Tl2S in P-3m1
functional: PET-OMAD-S (machine-learned potential)
bulk elastic modulus: 20 GPa

Zr3Bi2As in Cmcm
functional: DFT (r2SCAN)
bulk elastic modulus: 102 GPa

Pd6AgAl2 in Fmmm, on the lattice of Pd6CuAl2
functional: MACE-MPA-0 (machine-learned potential)
bulk elastic modulus: 185 GPa

Cu2C3S3 in P-1
functional: PET-MAD-S 1.6 (machine-learned potential)
bulk elastic modulus: 54 GPa

U2PdC2 in I4/mmm
functional: DFT-LDA
bulk elastic modulus: 180 GPa

Fe3CoPt4 in P4/mmm
functional: SevenNet-l3i5 (machine-learned potential)
bulk elastic modulus: 236 GPa

Al3As2Sb in P-3m1
functional: PET-OMat-S (machine-learned potential)
bulk elastic modulus: 70 GPa

Ti4NbCu3 in P4/mmm
functional: MACE-MPA-0 (machine-learned potential)
remark: doubtful: it relaxed to a cell whose proportions differ from the given one's by over 8%
bulk elastic modulus: 110 GPa

Si4Ge7C5 in Pm
functional: PET-OMat-S (machine-learned potential)
bulk elastic modulus: 66 GPa

SrPbSSe in R3m, on the lattice of SrCaSSe
functional: MACE-MPA-0 (machine-learned potential)
bulk elastic modulus: 64 GPa

SrMgLa2O5 in Immm
functional: MACE-MPA-0 (machine-learned potential)
bulk elastic modulus: 107 GPa

TiTaCo5Pt in Pmm2
functional: PET-OMat-S (machine-learned potential)
bulk elastic modulus: 198 GPa

ordered Cs0.25Rb0.75GdS2 in R-3m, on the lattice of CsRb3Gd4Se8
functional: HSE12
bulk elastic modulus: 25 GPa

SnSe3 in P4/nmm
functional: DFT (r2SCAN)
bulk elastic modulus: 38 GPa

AgTaO3 in Pm-3m, on the lattice of KTaO3
functional: PET-OMat-S (machine-learned potential)
bulk elastic modulus: 186 GPa

Ru3IrCo3 in R3m
functional: MACE-MPA-0 (machine-learned potential)
bulk elastic modulus: 269 GPa

Pt4Cd3Al in I4/mmm
functional: hybrid DFT (HSE06)
bulk elastic modulus: 163 GPa

HfIrFeB2 in I-4m2
functional: MACE-MPA-0 (machine-learned potential)
bulk elastic modulus: 227 GPa

RbAgSiCl6 in P312
functional: DFT (r2SCAN)
bulk elastic modulus: 17 GPa

CaPdSb in P63/mmc
functional: PET-OMat-S (machine-learned potential)
bulk elastic modulus: 51 GPa

Ga5C3N in P63mc, on the lattice of Al5C3N
functional: PET-MAD-S 1.6+D3(BJ) (machine-learned potential)
bulk elastic modulus: 221 GPa

BaFeRhO6 in P312, at 1.5 GPa
functional: DFT (PBEsol)
remark: doubtful
bulk elastic modulus: 106 GPa

SiGe2 in C2221
functional: DFT (r2SCAN)
bulk elastic modulus: 71 GPa

ordered GaSb0.25As0.75 in P63mc
functional: GFN1-xTB (tight binding)
bulk elastic modulus: 57 GPa

Hg3Zn3S2Se4 in P3m1
functional: PET-MAD-S 1.6 (machine-learned potential)
bulk elastic modulus: 55 GPa

Sn2Si4C5Ge in Pmm2
functional: DFT (PBEsol)
bulk elastic modulus: 146 GPa

PbSnO3 in R-3
functional: MACE-MPA-0 (machine-learned potential)
remark: doubtful: it relaxed to a cell whose proportions differ from the given one's by over 8%
bulk elastic modulus: 29 GPa

Ta6W5Ru in Immm
functional: DFT (PBEsol)
bulk elastic modulus: 267 GPa

CaPtN in P42/mmc
functional: DFT (r2SCAN)
bulk elastic modulus: 117 GPa

NaBa2O6Br in Fm-3m
functional: MACE-MPA-0 (machine-learned potential)
bulk elastic modulus: 71 GPa

PtCu3Al3 in R3m
functional: SevenNet-l3i5 (machine-learned potential)
bulk elastic modulus: 134 GPa

Ag2CdSiSe3Te in Cm, at 0.5 GPa
functional: SevenNet-l3i5 (machine-learned potential)
bulk elastic modulus: 45 GPa